First-principles data

Within r2SCAN meta-GGA, Y5CuAl4 in P4/mmm, tetragonal is found to have an Im ε_inter at ħω = 0.5 eV of 31, an Im ε_inter at ħω = 0.75 eV of 26, an Im ε_inter at ħω = 1 eV of 23, an Im ε_inter at ħω = 1.25 eV of 24, an Im ε_inter at ħω = 1.5 eV of 32 and an Im ε_inter at ħω = 2 eV of 28. Ba3Mg7Zn4 in C2/m, monoclinic was studied in r2SCAN meta-GGA, where its Im ε_inter at ħω = 3 eV equals 8.1 and its Im ε_inter at ħω = 5 eV equals 2.6. Within r2SCAN meta-GGA, BiZrS2 in R-3m, rhombohedral is found to have an Im ε_inter at ħω = 3 eV of 6.3 and an Im ε_inter at ħω = 5 eV of 6.7. Mg3Si2 in C2/c, monoclinic was studied in r2SCAN meta-GGA, where its Im ε_inter at ħω = 3 eV equals 24 and its Im ε_inter at ħω = 5 eV equals 5.5. Within r2SCAN meta-GGA, TaWB in Cmcm, orthorhombic is found to have an Im ε_inter at ħω = 0.5 eV of 48, an Im ε_inter at ħω = 0.75 eV of 45, an Im ε_inter at ħω = 1 eV of 37, an Im ε_inter at ħω = 1.25 eV of 29, an Im ε_inter at ħω = 1.5 eV of 25 and an Im ε_inter at ħω = 2 eV of 23. VCrMn in P4mm, tetragonal was studied in r2SCAN meta-GGA, where its Im ε_inter at ħω = 3 eV equals 22 and its Im ε_inter at ħω = 5 eV equals 11. Within r2SCAN meta-GGA, Hf3ZnIn2 in P4/mmm is found to have an Im ε_inter at ħω = 0.5 eV of 73, an Im ε_inter at ħω = 0.75 eV of 51, an Im ε_inter at ħω = 1 eV of 33, an Im ε_inter at ħω = 1.25 eV of 21, an Im ε_inter at ħω = 1.5 eV of 20 and an Im ε_inter at ħω = 2 eV of 16. Within r2SCAN+rVV10, Ba3Mg2P4 in C2/m, monoclinic is found to have an Im ε_inter at ħω = 0.5 eV of 0.26, an Im ε_inter at ħω = 0.75 eV of 0.40, an Im ε_inter at ħω = 1 eV of 0.39, an Im ε_inter at ħω = 1.25 eV of 0.44, an Im ε_inter at ħω = 1.5 eV of 0.84 and an Im ε_inter at ħω = 2 eV of 2.5. Within r2SCAN meta-GGA, gold in R-3m, rhombohedral is found to have an Im ε_inter at ħω = 3 eV of 7.8 and an Im ε_inter at ħω = 5 eV of 4.4. Pd2Pt5B2 in P-1, triclinic was studied in r2SCAN meta-GGA, where its Im ε_inter at ħω = 3 eV equals 10 and its Im ε_inter at ħω = 5 eV equals 7.9. Ca2PtCu in Amm2, orthorhombic was studied in r2SCAN meta-GGA, where its Im ε_inter at ħω = 0.5 eV equals 16, its Im ε_inter at ħω = 0.75 eV equals 17, its Im ε_inter at ħω = 1 eV equals 19, its Im ε_inter at ħω = 1.25 eV equals 20, its Im ε_inter at ħω = 1.5 eV equals 19 and its Im ε_inter at ħω = 2 eV equals 13. La2Rh2Zn in Immm, orthorhombic was studied in r2SCAN meta-GGA, where its Im ε_inter at ħω = 0.5 eV equals 33, its Im ε_inter at ħω = 0.75 eV equals 32, its Im ε_inter at ħω = 1 eV equals 24, its Im ε_inter at ħω = 1.25 eV equals 21, its Im ε_inter at ħω = 1.5 eV equals 20 and its Im ε_inter at ħω = 2 eV equals 15.